{"formula": "α-cristobalite SiO2(101) with 4.9 F per nm²", "case": "etch step (*O)SiF3 + *Si-F → *O-*Si + SiF4(g) (SiF4 leaving, with a neighbour's F; once the site has reacted with 2 HF), 1.63 nm² cell", "xc": "r2SCAN+rVV10", "Si-F distance at the transition state (a bond that the reaction forms) [Å]": 1.73, "Si-F distance at the transition state (a bond that the reaction breaks) [Å]": 1.98, "Si-O distance at the transition state (a bond that the reaction breaks) [Å]": 1.87, "lower bound on the transition state's imaginary frequency [cm-1]": 67}
{"formula": "Si(100)-(2×1) slab fully H-capped at the dimers, one H per dimer atom", "case": "etch step (*Si)2SiF2 + HF(g) + H2O(g) → (*Si)SiF3 + *SiH + H2O(g) (HF breaking the Si-Si back bond, with H2O as the proton's relay; once the site has reacted with 1 HF), 1.18 nm² surface cell", "xc": "r2SCAN+rVV10", "Si-F distance at the transition state (a bond that the reaction forms) [Å]": 1.63, "O-H distance at the transition state (a bond that the reaction forms) [Å]": 0.98, "Si-H distance at the transition state (a bond that the reaction forms) [Å]": 1.95, "F-H distance at the transition state (a bond that the reaction breaks) [Å]": 2.64, "O-H distance at the transition state (a bond that the reaction breaks) [Å]": 1.12, "Si-Si distance at the transition state (a bond that the reaction breaks) [Å]": 2.85}